Simulation summary

ZrBr₄ on clean Cu(111), molecularly adsorbed at 1.14 per nm² by rev-vdW-DF2 -> shortest Zr(adsorbate)-Cu(surface) bond length 2.45 angstrom